DFT results

Q: What does rev-vdW-DF2 give for TiPtS₄ (titanium platinum sulfide) (P3̄m1)?
A: The DOS near EF (about ±0.2 eV) is 0.184 states/eV per atom.

Task: estimate the vdW-DF-cx result for Pd₃Bi₂AlI₂ (palladium bismuth aluminum iodide) (I4̄m2).
Answer: DOS near EF (about ±0.2 eV) 0.385 states/eV per atom

Q: What does PBEsol give for Cu₂As (copper arsenide) (P4/nmm)?
A: The DOS near EF (about ±0.2 eV) is 0.324 states/eV per atom.

Task: estimate the LDA result for MoAlGe (molybdenum aluminum germanide) (P3₂12) (+2.4% biaxial strain in the (0001) plane, other dimensions held).
Answer: DOS near EF (about ±0.2 eV) 0.596 states/eV per atom

Q: What does PBEsol give for SmMn₂Si₂ (samarium manganese silicide) (I4/mmm) (-2% biaxial strain in the (001) plane)?
A: The DOS near EF (about ±0.2 eV) is 1.980 states/eV per atom, the spin polarization P close to the Fermi level is 69.55 %, the highest spin magnetic moment among all atomic sites is 5.344 Bohr magnetons, the energy relative to the unstrained structure is 6.274 meV atom⁻¹ and the mean in-plane normal stress in the tension-positive convention is -3.592 GPa.

Task: estimate the PBEsol result for TiNbO4 (P-4m2).
Answer: DOS near EF (about ±0.2 eV) 0.702 states/eV per atom, spin polarization P close to the Fermi level 84.46 % and highest spin magnetic moment among all atomic sites 0.354 Bohr magnetons

Task: estimate the PBEsol+SOC result for an ultrathin sheet of ReSTe.
Answer: DOS near EF (about ±0.2 eV) 0.757 states/eV per atom

Task: estimate the r²SCAN result for AgEuHfWO6 (F-43m) (remark: doubtful).
Answer: DOS near EF (about ±0.2 eV) 0.292 states/eV per atom and spin polarization P close to the Fermi level 12.64 %

Q: What does PBE give for copper monosulfide (CuS) (P4₂/mmc) (at 10 GPa)?
A: The DOS near EF (about ±0.2 eV) is 0.366 states/eV per atom and the average Fermi velocity is 6.551 10⁵ m/s.

Task: estimate the PBE result for Co₂NiSi₆ (cobalt nickel silicide) (P3̄m1).
Answer: DOS near EF (about ±0.2 eV) 0.222 states/eV per atom

Task: estimate the WC result for intermetallic Cd₂PdIn (F4̄3m) (on the lattice of Mg2PdIn).
Answer: DOS near EF (about ±0.2 eV) 0.238 states/eV per atom and average Fermi velocity 12.36 10⁵ m/s

Task: estimate the WC result for L12 PdAu₃ (+3% uniaxial strain along [001]).
Answer: DOS near EF (about ±0.2 eV) 0.330 states/eV per atom